With DFT (r2SCAN), we obtain for a substitutional chlorine impurity (Cl_O) in amorphous In-Ga-Zn-O of composition In:Ga:Zn = 3:1:1 (on a threefold-coordinated O site with In neighbors at 2.06, 2.06 and 2.17 Å in the pristine host) (remark: a learned potential made the glass; not checked against measurements; one site in one model) a Fermi level, counted upwards from the conduction band minimum, at which the ion takes two electrons and parts into a neutral O vacancy and a distant ion (charge +1) of 0.49 eV.

With hybrid DFT (HSE06), we obtain for F_O in a-Ga2O3 (on a threefold-coordinated O site with Ga neighbors at 1.86, 1.86 and 1.91 Å in the pristine host) (remark: a learned potential made the glass; not checked against measurements; one site in one model) a Fermi level, counted upwards from the conduction band minimum, at which the ion takes two electrons and parts into a neutral O vacancy and a distant ion (charge +1) of -0.31 eV.

With hybrid DFT (HSE06), we obtain for Cl_O in amorphous Ga-Zn oxide (Ga:Zn = 2:1) (averaged over 3 sites with 3 Ga around the substituted O) (remark: a learned potential made the glass; not checked against measurements) a Fermi level, counted upwards from the conduction band minimum, at which the ion takes two electrons and parts into a neutral O vacancy and a distant ion (charge +1) of -0.03 eV.

Calculations on Cl on O's site in amorphous In-Ga-Zn oxide (In:Ga:Zn = 2:3:1) (at an O site originally bonded to Ga at 1.94 Å, Ga at 2.06 Å, In at 2.23 Å, In at 2.37 Å) with DFT (r2SCAN) (remark: a learned potential made the glass; not checked against measurements; one site in one model) yield a Fermi level, counted upwards from the conduction band minimum, at which the ion takes two electrons and parts into a neutral O vacancy and a distant ion (charge +1) of 1.03 eV.